Computed values

r²SCAN+rVV10 predicts that the etch step *Rh + *Cl → RhCl(g) (the Rh is an adatom, and takes Cl from the terrace) on Cl-covered Rh(111) (1.0 Cl atoms per nm² on the terrace) (surface area of 0.99 nm² per cell) (remark: its electronic state is in doubt; r2SCAN+rVV10's magnetism here may be an artefact; the open-shell product is less sure) has a zero-point correction to the reaction energy (to the separated products) of -0.03 eV.

CCSD(T)//ωB97X-D3(BJ) gives the electron-induced heterolytic cleavage SnF$_2$Cl$_2$ → SnF$_2$Cl⁺ + Cl⁻ in the gas phase (remark: not checked against measurements) a thermochemical threshold energy at 0 K of 9.59 eV.

r²SCAN+rVV10//rev-vdW-DF2 gives the reaction Al(N(CH3)2)F* → AlF* + N(CH3)2* on Al-terminated RuAl(100) (remark: the same calculation in rev-vdW-DF2 missed its lab check) an activation barrier from the adsorbed reactant of 1.30 eV.

DFT (PBEsol) predicts that tetragonal MgPt$_5$P [P4/mmm] (DFT-r2SCAN optimised crystal structure) has a mean Fermi velocity of 5.67 ×10⁵ m/s.